Simulation summary

- amorphous InGaZnO4 surface with OH at an areal density of 6.9 nm⁻², surface Zn atom (bonded to 3 O, and to O of the adsorbate; 0.8 Å below the adsorbate-free surface's top heavy atom) beside the adsorbed product of the step O-Sn(OMe)3* + H2O → O-Sn(OH)(OMe)2* + MeOH (earlier: Sn(OMe)4 monomer binds at O-H and loses OMe as MeOH), adsorbed at a surface density of 0.86 × 10¹⁴ per cm²: r2SCAN+rVV10 (remark: one small patch, and a learned potential made the glass; the surface is metastable, as it has a lower form; the product may have lower forms) shortest bond length Zn-O 1.85 Å, longest bond length Zn-O 2.06 Å, bond length Zn-O (to the adsorbate) 2.12 Å
- Si(100)-(2×1) with every dimer capped by one NH2 and one H, the NH2 groups aligned on one side of the row, O atom (in C5H2F6O2; bonded to C, and to Si of the surface; accepting an H bond from O) of reacted hexafluoroacetylacetone (enol) (inserted into a surface Si-Si bond), adsorbed at a surface density of 0.85 × 10¹⁴ per cm²: HSE06 ΔSCF on r2SCAN+rVV10 geometries (remark: its lab check passed, but had no case like this; other products may be lower) core-level O 1s binding energy (from the vacuum level of the adsorbate-free surface, calibrated to one measured line) 536.38 eV
- rupture of the Si–N linkage upon H2F3⁻ attack on Si(NH2)(OH)2–N(SiH3)2 (a molecular model of silicon nitride) in aqueous media, plus 3 explicit H2O, etchant conc. 1 M, proceeding associatively: ωB97M-V/SMD//B3LYP-D4 (remark: this method missed its lab check) electronic energy of the reactant complex relative to the separated reactants -78.2 kJ/mol, electronic energy of the first transition state relative to the separated reactants (Si-F forms) -62.9 kJ/mol, electronic energy of the first intermediate relative to the separated reactants (adduct) -112.2 kJ/mol, electronic energy of the second transition state relative to the separated reactants (Si-F forms and H transfer) -83.4 kJ/mol, electronic energy of the second intermediate relative to the separated reactants (adduct) -116.0 kJ/mol, electronic energy of the third transition state relative to the separated reactants (2 H transfers) -87.3 kJ/mol
- amorphous Ga-Zn mixed oxide with a molar Ga-to-Zn ratio of 1:1, Ga atom (bonded to 4 O; 3.97 Å from the defect) at interstitial H (charge -1; as a hydroxyl; nearest metals Ga at 2.5 Å, Zn at 2.6 Å, Zn at 2.7 Å, Ga at 2.7 Å and Ga at 3.6 Å): LAK on r2SCAN geometries (remark: such values missed their lab check; a learned potential made the glass; metals trap two of the electrons; includes a lasting rearrangement of the glass) quadrupole coupling C_Q of ⁷¹Ga -8.5 MHz
- Si dangling bond (backed by two Si and one Ge) with added SH near the interface of SiO2 on Si0.5Ge0.5(001) strained to Si, d_int = 0.8 Å (in Si0.5Ge0.5, from interface #2): HSE06 (remark: one site in one model; the site was built around H, so may be tight; a lower structure may be missing; its depth differs with its charge; not checked against measurements) passivation reaction energy (negative if exothermic) exchanging atoms with orthorhombic S8 and H2 molecules (Fermi level at mid-gap of Si0.5Ge0.5) -0.99 eV, passivation reaction energy (negative if exothermic) from H2S, releasing 1/2 H2 (Fermi level at mid-gap of Si0.5Ge0.5) -0.57 eV
- shorted Hf0.5Zr0.5O2 FeCAP (Pca21 phase, (001) orientation) with TaN(110) on both sides, 8 cation layers, ordered alloy, rock-salt TaN strained to match the film, abrupt interfaces, single domain, polarization referenced to cubic fluorite: LDA on r2SCAN+rVV10 geometries (remark: not checked against measurements) out-of-plane electric field in the film (negative if it opposes the polarization) -4.2 MV/cm
- wurtzite ZnO, Zn-site Re, +3 charge state, spin-1, near-C_3v symmetry: r2SCAN on HSE06 geometries net spin on all the O atoms 0.49 electrons, net spin on all the Re atoms 1.43 electrons, net spin on all the Zn atoms 0.08 electrons
- a Si vacancy with added 4 H near the interface of SiO2 on Si0.75Ge0.25(110) strained to Si, 2.9 Å into the Si0.75Ge0.25 from interface 1: HSE06 (remark: one site in one model; includes a wider rearrangement of the stack; its rebonding leaves an atom further out short of a bond; not checked against measurements) binding energy (positive if bound) relative to 4 free H atoms (charge 0 before and after) 10.59 eV, binding energy (positive if bound) relative to 4 free H atoms (Fermi level at the VBM of Si0.75Ge0.25) 10.59 eV, binding energy (positive if bound) relative to 4 free H atoms (Fermi level at mid-gap of Si0.75Ge0.25) 10.59 eV
- an extra Mo atom in amorphous MgSiO3, Fermi level at mid-gap: HSE06 on r2SCAN geometries (remark: not checked against measurements; a learned potential made the glass; a higher charge may be more stable) most stable charge state 3 e
- amorphous In-Ga-Zn oxide (In:Ga:Zn = 3:2:1), In atom (bonded to 5 O; 3.59 Å from the defect) at interstitial H (charge +1; as a hydroxyl; nearest metals Zn at 2.3 Å, In at 2.4 Å, In at 2.6 Å, In at 2.7 Å and In at 3.5 Å): r²SCAN (remark: such values missed their lab check, which had only other elements; a learned potential made the glass) quadrupole coupling C_Q of ¹¹⁵In 154 MHz, field-gradient asymmetry η 0.59
- (101)-oriented alpha-cristobalite SiO2 with 4.9 Q3 Si-OH surface sites per nm², band of the torsion of OH bonded to Hf (mixed with the antisymmetric Zr-Cl stretch of Cl bonded to Zr; one mode per cell) at the reacting site after the step Hf-O-H* + ZrCl4 → Hf-O-ZrCl3* + HCl (earlier: HfCl4 binds at O-H and loses Cl as HCl, then H2O replaces the grafted group's Cl with OH, releasing HCl (three times)), cell covering 1.6 square nanometres: r2SCAN+rVV10 (remark: such values missed their lab check in r2SCAN+rVV10; the product may have lower forms; less sure, as it couples to atoms that were held) harmonic wavenumber 333 cm-1
- Ge dangling bond (Ge_3≡Ge•) with added H near the GeO2/Ge(110) interface, at a depth of 0.9 Å in the Ge from interface 1: HSE06 (remark: one site in one model; a lower structure may be missing; not checked against measurements) binding energy (positive if bound) relative to a free H atom (charge 0 before and after) 3.10 eV, binding energy (positive if bound) relative to a free H atom (Fermi level at the VBM of Ge) 3.10 eV, binding energy (positive if bound) relative to a free H atom (Fermi level at mid-gap of Ge) 2.87 eV, binding energy (positive if bound) relative to a free H atom (Fermi level at the CBM of Ge) 2.54 eV